{"formula": "orthorhombic SrLu2Se4", "sg": "Pnma", "xc": "r²SCAN", "energy above competing phases [meV/atom]": -28}
{"formula": "Ce2Ta2C3", "sg": "C2/m", "xc": "r²SCAN", "energy above competing phases [meV/atom]": -33, "states at Fermi level [per eV per atom]": 0.69}
{"formula": "triclinic Ba31CaTi7SiN32", "sg": "P1", "xc": "r2SCANh", "energy above competing phases [meV/atom]": 59}
{"formula": "rhombohedral Zr2TiVN4", "sg": "R-3m", "xc": "r²SCAN", "energy above competing phases [meV/atom]": 67, "states at Fermi level [per eV per atom]": 0.29}